hexagonal Pb2Sc5Hf2N6 (lead scandium hafnium nitride) (P6_3/mmc), (0001) face by r2SCAN+rVV10 -> work function 4.67 eV
rhombohedral Ti3Au2C2 (titanium gold carbide) (R-3m), (0001) face, sites: 1 by RPA, on RPBE's structures -> adsorption energy of F in the RPA 0.34 eV
tetragonal La2O2Te (I4/mmm), Sb at the Te position by r2SCAN, against HSE06's band edges -> defect's acceptor level, above the valence-band top 0.97 eV, defect's deepest level, from the nearer band edge 0.97 eV, peak of the defect's emission 1.38 eV, defect's classical barrier to capture 1.12 eV
rhombohedral B3C17 (R-3) by hybrid DFT (HSE06) -> computed band gap 1.01 eV
orthorhombic Ga4Sb2O9 (Pbam) by hybrid DFT (HSE06) -> computed least direct gap 4.12 eV, computed band gap with spin-orbit coupling 4.04 eV
rhombohedral Li2Ca2MgSn2Te6 (R-3m) by DFT (r2SCAN) -> density 4.87 g/cm³, energy above competing phases 42 meV/atom, cohesive energy 3.32 eV/atom
monoclinic CaGaSiN3 (Cc), B at the Si position by r2SCAN, against HSE06's band edges -> defect's donor level, below the conduction-band bottom 3.82 eV, defect's acceptor level, above the valence-band top 1.23 eV, defect's deepest level, from the nearer band edge 1.23 eV
Ca2GaAlO5 (Ima2) by DFT (r2SCAN) -> bulk modulus 150 GPa
NiSiF6 (R-3) by r2SCAN+U+rVV10 -> shear modulus 49 GPa, Young's modulus 113 GPa
tetragonal SrTh13RuS13 (strontium thorium ruthenium sulfide) (P4/mmm) by DFT (r2SCAN) -> formation energy -1.94 eV/atom
BiVMoO7 (P-1), (001) surface by band alignment in G0W0 (on r2SCAN's bands) -> ionisation energy by G0W0 9.59 eV, electron affinity by G0W0 at the most stable face 6.56 eV
monoclinic NaAgMgSiO4 (Pc) by DFT (r2SCAN) -> computed band gap 2.15 eV
monoclinic LiGa3Al2Te2Se6 (C2) by r2SCAN+rVV10 -> bulk modulus 38 GPa
tetragonal Cu2SiO4 (I4_1/amd) by r2SCAN+U -> computed least direct gap 2.40 eV
tetragonal Li3In7P8 (lithium indium phosphide) (I-4m2) by r2SCAN+rVV10 -> net magnetic moment 0.00 μB/atom
monoclinic Ag2MgHfO4 (silver magnesium hafnium oxide) (P2/m) by DFT (r2SCAN) -> formation energy -2.21 eV/atom
orthorhombic intermetallic Pd5Au4Sn (Cmmm) by DFT (PBEsol) -> bulk modulus 183 GPa
monoclinic Zn2BeS3 (zinc beryllium sulfide) (Cc) by r2SCAN+rVV10 -> bulk modulus 86 GPa
orthorhombic Al2Si2O7 (Pnma) by DFT (r2SCAN) -> shear modulus 35 GPa, Young's modulus 88 GPa
orthorhombic Hf4AlN2 (hafnium aluminum nitride) (Cmcm) by r2SCAN+rVV10 -> formation energy -1.28 eV/atom
hexagonal ZnTa2O4 (zinc tantalum oxide) (P6_3/mmc) by DFT (r2SCAN) -> computed band gap 0.82 eV
Mo3O2S4 (Cm) by DFT (r2SCAN) -> volume 17.3 Å³/atom
Hf7Rh2B10 (Cmmm) by DFT (r2SCAN) -> density 11.96 g/cm³, energy above competing phases 25 meV/atom, cohesive energy 7.19 eV/atom, states at Fermi level 0.22 per eV per atom
trigonal Ti15S28 (titanium sulfide) (P312), (0001) face by r2SCAN+rVV10 -> surface energy 0.15 J/m2